| Crystal | Symmetry | System | observed | Theory | Remark | Result |
|---|---|---|---|---|---|---|
| Hf2ZrS3Se3 | - | sheet | - | PBE0@PBE | - | conduction band minimum below the vacuum level 4.27 eV |
| SnSi2CGe2 | Imm2 | neutral Ge antisite on the Sn site, 30-atom cell, chemical potentials of the pure elements | - | DFT (PBE) | - | energy of formation -0.08 eV |
| gray tin (tin) | - | (111) surface plane, H-terminated 11.3 Å slab | - | DFT (PBEsol) | - | conduction band minimum below the vacuum level 4.45 eV |
| Li2CdSnS4 | Pmn2_1 | As incorporated on the S sublattice (site 2 of 3), 1-in-16 replacement | - | PBEsol+D3 | - | total spin magnetic moment of the cell 1 μ_B; max. atomic spin moment ms 0.686 μ_B |
| InHF2 | P4/mmm | Ti incorporated on the In sublattice, 1-in-8 replacement | - | MACE-MPA-0 (machine-learned potential) | - | ΔE_sub -5.07 eV |
| In2GaAl2P5 | I-4m2 | neutral P-site vacancy (next to 4 Al), 30-atom supercell | - | DFT (PBEsol) | - | average outward breathing displacement of the defect's nearest neighbours -0.195 angstrom; maximum atomic displacement in the host lattice 0.221 angstrom |
| NaLi3C2O6 | C2/m | - | - | DFT (PBE) | doubtful | hole conductivity effective mass (directional harmonic mean) 3.742 m0 |
| ZrSSe | P-3m1 | sheet, 2-layer stack | - | rev-vdW-DF2 | - | average nearest-neighbour interatomic distance 2.607 angstrom; distance between the outermost atomic planes 9.004 angstrom; mean interlayer distance 5.895 angstrom |
| ilmenite-type magnesium metagermanate | - | (11-20) surface plane, 9.9 Å thin film | - | HSE06@PBE | - | conduction band minimum below the vacuum level 3.93 eV |
| SrCaIr3O8 | R3m | - | - | DFT (PBEsol) | - | theoretical density 7.959 g/cc; average nearest-neighbour interatomic distance 2.057 angstrom; unit cell dimension a 6.300 angstrom; cell length c 15.16 angstrom; average distance d_avg from Ca to the 6 nearest atoms 2.365 angstrom; average distance d_avg from Sr to the 6 nearest atoms 2.441 angstrom |
| WMoS3Se | Cm | sheet, thickness 1 layer | - | r2SCAN+D3(BJ) | doubtful | E_vac − E_VBM 6.06 eV |
| Zr4PtZn | C2/m | (100) surface, 10.7 Å film | - | DFT (LDA) | - | density of states N(E) averaged over approximately EF ± 0.2 eV 1.146 states/eV per atom |
| HfMoP | P-62m | (10-10) surface, 6.0 Å film | - | DFT (PBE) | - | work function Φ 4.00 eV |
| rock-salt scandium antimonide | Fm-3m | (001) surface plane, 5.9 Å thin film | - | DFT (PBEsol) | doubtful: it includes the strain energy of another functional's geometry | surface energy 0.65 J/m2 |
| Bi2InSbTe6 | - | neutral Te vacancy (next to 1 Bi and 2 Sb) in a sheet, 20-atom cell | - | DFT (PBE) | doubtful | conduction band minimum below the vacuum level 4.42 eV |
| LaPtGe | I4_1md | - | - | DFT (r2SCAN) | - | density of states N(E) averaged over approximately EF ± 0.2 eV 0.561 states/eV per atom |
| chalcopyrite ZnSiAs2 | I-42d | (110) surface, 5.9 Å film | bulk ZnSiAs2 (chalcopyrite, I-42d): band gap 1.74 eV (300 K) | HSE03 | - | calculated bandgap 0.40 eV |
| In3Ga2AlP6 | P3m1 | Hg incorporated on the Ga sublattice (site 1 of 2), 1-in-6 replacement | - | MACE-MPA-0+D3(BJ) (machine-learned potential) | - | ΔE_sub 1.07 eV |
| NbCrN | P4/nmm | (100) surface, 4.5 Å film | - | DFT (LDA) | doubtful | calculated bandgap 0.00 eV |
| TiRuO4 | Cmmm | (010) surface plane, 10.0 Å thin film | - | DFT (r2SCAN) | doubtful | work function Φ 5.92 eV |
| TiGeSi | Fdd2 | (100) surface plane, 6.1 Å thin film | - | DFT (PBEsol) | - | work function Φ 4.07 eV |
| InAl2Sb3 | I-4m2 | neutral Al-site vacancy, 30-atom supercell | - | DFT (PBEsol) | - | average outward breathing displacement of the defect's nearest neighbours -0.370 angstrom; maximum atomic displacement in the host lattice 0.439 angstrom |
| BaSn5 | P6/mmm | - | - | WC | doubtful | density of states N(E) averaged over approximately EF ± 0.4 eV 0.438 states/eV per atom |
| TiMo3N2 | Imm2 | (100) surface plane, 6.4 Å thin film | - | DFT (PBE) | - | average nearest-neighbour interatomic distance 2.057 angstrom; geometric slab thickness excluding atomic radii 4.592 angstrom; shortest interatomic distance 1.993 angstrom |